r2SCAN+rVV10 predicts that a free-standing (011) slab of polar orthorhombic (Pca21) Hf0.5Zr0.5O2 with 10 cation layers (polar axis c, Hf and Zr in alternate planes, bare) (remark: not checked against measurements; it may have no barrier to the lower form; only metastable) has a spacing between cation layers 1 and 2 (counted from the polarization's positive face) of 1.763 Å, a spacing between cation layers 2 and 3 (counted from the polarization's positive face) of 1.732 Å, a spacing between cation layers 3 and 4 (counted from the polarization's positive face) of 1.804 Å, a spacing between cation layers 4 and 5 (counted from the polarization's positive face) of 1.808 Å, a spacing between cation layers 5 and 6 (counted from the polarization's positive face) of 1.791 Å and a spacing between cation layers 6 and 7 (counted from the polarization's positive face) of 1.832 Å.

r2SCAN+rVV10 gives a freestanding (112)-oriented tetragonal HfO2 (P42/nmc) thin film with a thickness of 8 cation layers (indexed on a 3.6 × 3.6 × 5.2 Å cell, bare) (remark: not checked against measurements; it may have no barrier to the lower form; only metastable) a spacing between cation layers 1 and 2 (counted from the face with the higher vacuum level) of 1.370 Å, a spacing between cation layers 2 and 3 (counted from the face with the higher vacuum level) of 2.070 Å, a spacing between cation layers 3 and 4 (counted from the face with the higher vacuum level) of 1.675 Å, a spacing between cation layers 4 and 5 (counted from the face with the higher vacuum level) of 1.882 Å, a spacing between cation layers 5 and 6 (counted from the face with the higher vacuum level) of 1.673 Å and a spacing between cation layers 6 and 7 (counted from the face with the higher vacuum level) of 2.076 Å.

r2SCAN+rVV10 gives an isolated slab with 8 metal-atom layers built from bulk antipolar Pbca ZrO2 in the (011) orientation (indexed on a 10.1 × 5.3 × 5.1 Å cell, with 3 H2O taken up on each face per 74 Å² cell) (remark: not checked against measurements; sensitive to the arrangement of H) a spacing between cation layers 1 and 2 (counted from the face with the higher vacuum level) of 1.754 Å, a spacing between cation layers 2 and 3 (counted from the face with the higher vacuum level) of 1.868 Å, a spacing between cation layers 3 and 4 (counted from the face with the higher vacuum level) of 1.814 Å, a spacing between cation layers 4 and 5 (counted from the face with the higher vacuum level) of 1.841 Å, a spacing between cation layers 5 and 6 (counted from the face with the higher vacuum level) of 1.815 Å and a spacing between cation layers 6 and 7 (counted from the face with the higher vacuum level) of 1.868 Å.

r2SCAN+rVV10 predicts that a freestanding rutile-type TiO2 (P42/mnm) nanosheet with (101) faces and a thickness of 6 cation layers (2×1 cell, with 2 HCl taken up on each face per 50 Å² cell) (remark: not checked against measurements) has a spacing between cation layers 1 and 2 (counted from the surface, mean of both faces) of 2.442 Å, a spacing between cation layers 2 and 3 (counted from the surface, mean of both faces) of 2.526 Å and a spacing between cation layers 3 and 4 (counted from the surface, mean of both faces) of 2.445 Å.